When *Ru(CH₂CHCH₂)₂ → *Ru(CH₂CHCH₂)(CH₂CHCH) + *H over Ru(0001) is calculated with harmonic transition-state theory on RPBE//rev-vdW-DF2, the log₁₀ of the forward rate constant k_f (s⁻¹) at 200 °C is 10.6, the log₁₀ of the forward rate constant k_f (s⁻¹) at 300 °C is 11.0, the log₁₀ of the forward rate constant k_f (s⁻¹) at 400 °C is 11.3 and the log10 of the site-normalized backward rate constant in s⁻¹ at unit coverages, 300 °C is 5.5.
When the reaction SiH3N(CH3)2* → N(CH3)2* + SiH3* on Co/Si-terminated CoSi(100) precovered with 1.9 (EtCp) per nm² (1.56 nm² of surface per periodic cell) is calculated with harmonic transition-state theory on optB88-vdW//rev-vdW-DF2 (remark: the same calculation in rev-vdW-DF2 missed its lab check on clean surfaces' barriers; an adsorbed state may be short-lived; it may split as it lands; only an estimate, as no saddle converged; may be too fast, as any rise to the separated fragments isn't counted), the log₁₀ of the forward rate constant k_f (s⁻¹) at 200 °C is 5.6, the log₁₀ of the forward rate constant k_f (s⁻¹) at 300 °C is 7.0 and the log₁₀ of the forward rate constant k_f (s⁻¹) at 400 °C is 8.0.
We ran harmonic transition-state theory on RPBE//rev-vdW-DF2 on dissociation of adsorbed Ti(C₆H₆)₂ into adsorbed Ti(C₆H₆) and C₆H₆ on the Si-terminated (111) surface of C54 TiSi₂ carrying 7.7 CH₃ per nm² (1.82 nm² of surface per periodic cell) (remark: the surface itself rearranges; may be too fast, as any rise to the separated fragments isn't counted; the reactant is unbound in this method, so this means little) and found that its log₁₀ of the forward rate constant k_f (s⁻¹) at 200 °C is -8.6, its log₁₀ of the forward rate constant k_f (s⁻¹) at 300 °C is -4.9 and its log₁₀ of the forward rate constant k_f (s⁻¹) at 400 °C is -2.3.
When the reaction HfCp2(NH)Cl* → HfCp2NCl* + H* on Hf/N-terminated HfN(100) is calculated with harmonic transition-state theory on RPBE//rev-vdW-DF2 (remark: the barrier may be too low, as DFT didn't follow the whole path; the barrier may be far too high, as the path may not begin at the reactant's lowest pose), the log₁₀ of the forward rate constant k_f (s⁻¹) at 200 °C is 1.8, the log₁₀ of the forward rate constant k_f (s⁻¹) at 300 °C is 3.8, the log₁₀ of the forward rate constant k_f (s⁻¹) at 400 °C is 5.1 and the log10 of the site-normalized backward rate constant in s⁻¹ at unit coverages, 300 °C is -4.6.
We ran harmonic transition-state theory on r²SCAN+rVV10//rev-vdW-DF2 on the elementary step SiF₂I₂* → SiF₂I* + I* on Si-terminated MoSi₂(101̄1) (hexagonal phase) (remark: the same calculation in rev-vdW-DF2 missed its lab check on barriers) and found that its log₁₀ of the forward rate constant k_f (s⁻¹) at 200 °C is 8.1, its log₁₀ of the forward rate constant k_f (s⁻¹) at 300 °C is 8.9, its log₁₀ of the forward rate constant k_f (s⁻¹) at 400 °C is 9.4 and its log10 of the reaction probability per gas-surface collision at 300 °C is -3.7.
We ran harmonic transition-state theory on rev-vdW-DF2 on the fragmentation of surface-bound Mo(NH₃)P(PF₃)₄ into surface-bound Mo(NH₃)P(PF₃)₃ and PF₃ on the (001) face of beta-Mo₂N terminated by molybdenum and nitrogen (remark: this method missed its lab check on barriers) and found that its log₁₀ of the forward rate constant k_f (s⁻¹) at 200 °C is 5.2, its log₁₀ of the forward rate constant k_f (s⁻¹) at 300 °C is 6.7, its log₁₀ of the forward rate constant k_f (s⁻¹) at 400 °C is 7.8 and its log10 of the site-normalized backward rate constant in s⁻¹ at unit coverages, 300 °C is -2.0.
We ran harmonic transition-state theory on r²SCAN+rVV10//rev-vdW-DF2 on AlI₃* → AlI₂* + I* on the Al-terminated NiAl(100) surface (remark: the same calculation in rev-vdW-DF2 missed its lab check on barriers; it probably has a faster way to split) and found that its log₁₀ of the forward rate constant k_f (s⁻¹) at 200 °C is 11.9, its log₁₀ of the forward rate constant k_f (s⁻¹) at 300 °C is 11.9, its log₁₀ of the forward rate constant k_f (s⁻¹) at 400 °C is 11.9 and its log10 of the reaction probability per gas-surface collision at 300 °C is 0.0.
We ran harmonic transition-state theory on RPBE//rev-vdW-DF2 on the reaction Al(CH3CH(CH2)CH3)(Cp)* → Al(Cp)* + CH3CH(CH2)CH3* on Al-terminated D023-ZrAl3(110) (remark: no saddle, as the path falls straight to the products) and found that its log₁₀ of the forward rate constant k_f (s⁻¹) at 200 °C is 12.6, its log₁₀ of the forward rate constant k_f (s⁻¹) at 300 °C is 12.6, its log₁₀ of the forward rate constant k_f (s⁻¹) at 400 °C is 12.6 and its log10 of the site-normalized backward rate constant in s⁻¹ at unit coverages, 300 °C is 8.3.